DFT results

GGA-PBEsol predicts that an SnS-type monolayer of GeS at the transition state of uniform polarization reversal (doped by two symmetric gates, carriers at 300 K, atoms held fixed) (remark: not checked against measurements) has an electronic free energy relative to its polar form with 10×10¹³ holes per cm² of 72.42 meV per 4-atom cell, an electronic free energy relative to its polar form with 3×10¹³ holes per cm² of 85.66 meV per 4-atom cell, an electronic free energy relative to its polar form with 1×10¹³ holes per cm² of 89.39 meV per 4-atom cell, an electronic free energy relative to its polar form with no carriers of 92.12 meV per 4-atom cell, an electronic free energy relative to its polar form with 1×10¹³ electrons per cm² of 86.22 meV per 4-atom cell and an electronic free energy relative to its polar form with 3×10¹³ electrons per cm² of 74.71 meV per 4-atom cell.